Simulation summary

When TaPt3Se8 in P2/m (+3.6% biaxial strain in the (100) plane, other dimensions held) is calculated with WC (remark: doubtful: the average over energy may be far from the value at the Fermi level itself, and can even change the other way), the density of states within about 0.4 eV of the Fermi level is 0.388 states/eV per atom.

We ran PET-OMAD-S (machine-learned potential) on YScAlN3 in C2/m and found that its energy of formation is -1.61 eV per atom.

When Pb5C4Ge in P3m1 is calculated with RPBE, the calculated band gap is 0.00 eV.

When Ga2SeS in Pmn21 is calculated with MACE-MPA-0 (machine-learned potential), the volume is 25.7 Å³ per atom.